| crystal | symmetry | case | functional | remark | result |
|---|---|---|---|---|---|
| orthorhombic Ca3YGe2SbTeO14 | Pmna | start: r²SCAN, carriers: holes | G0W0@r²SCAN, with spin-orbit coupling where it matters, at 300 K | - | DOS mass of holes m_dh from G0W0 quasiparticle bands 3.50 m_0 |
| orthorhombic CuPdTe2I | Pnma | - | DFT (r2SCAN) | - | bulk elastic modulus 57 GPa |
| trigonal Au2GaAlO4 | P-3m1 | - | DFT (r2SCAN) | - | calculated density 9.93 g/cm³; energy relative to competing phases 13 meV per atom; cohesive energy of the solid 4.75 eV atom⁻¹ |
| monoclinic HgTi3O7 | Cc | - | hybrid DFT (HSE06) | - | net magnetic moment μ 0.00 μB/atom |
| tetragonal TaNb2B3O12 | I41/amd | - | r²SCAN with the gap of HSE06, with independent particles | - | maximum principal long-wavelength index of refraction 2.23; Wemple–DiDomenico oscillator energy 9.1 eV |
| MnSiTeO6 | P312 | temperature: 300 | Boltzmann equation in PET-OMat, on a structure that the potential relaxed and DFT didn't | - | MLIP-BTE fraction of phonon thermal conductivity arising from intermode tunneling at 300 K 2.04 %; four-phonon scattering rate normalized to the total rate for heat-carrying phonons at 300 K (BTE with MLP force constants) 5.3 %; thermal-conductivity-weighted median phonon mean free path at 300 K from the BTE with a machine-learning interatomic potential 37.1 nm; lattice thermal conductivity κ_a at 300 K (Boltzmann transport, ML potential) 10.66 W/(m K); lattice contribution to the thermal conductivity along b at 300 K (Boltzmann transport, ML interatomic potential) 10.66 W/(m K); c-axis lattice thermal conductivity at 300 K from the Boltzmann transport equation with a machine-learned potential 5.23 W/(m K) |
| cubic Nb6InSn | Pm-3 | - | DFT (r2SCAN) | - | average volume per atom 18.7 Å³ per atom |
| tetragonal Na2MgGeTe4 | I-4 | - | r²SCAN+rVV10 | - | net magnetic moment μ 0.00 μB/atom |
| trigonal Li2In4Se4S | P-3m1 | - | hybrid DFT (HSE06) | - | theoretical minimum vertical gap between the valence and conduction bands 0.74 eV; theoretical band gap including spin-orbit coupling 0.71 eV |
| cubic CoGe2 | Fm-3m | (110) facet, no spin | DFT-PBEsol | - | surface formation energy 1.28 J/m² |
| orthorhombic K2ReN3 | Cmcm | - | DD-r²SCANH with spin-orbit coupling | - | theoretical band-gap energy 2.00 eV |
| monoclinic Tb3HfS6 | P21/m | - | r²SCAN+rVV10 | 4f moments left out; the magnetic order is undecided | net magnetic moment μ 0.04 μB/atom |
| orthorhombic Sb2S5 | P21212 | - | r²SCAN+rVV10 | - | net magnetic moment μ 0.00 μB/atom |
| DySi3O | P-3m1 | - | r²SCAN+rVV10 | - | average volume per atom 18.2 Å³ per atom |
| hexagonal Zr3GeN2 | P63/mmc | - | linear response in r²SCAN | - | λ_ep 0.57 |
| CuZnS2 | R3m | - | r²SCAN, for the best-conducting or the mean polarisation | - | lowest plasmon energy (best-conducting or mean polarization) 2.01 eV |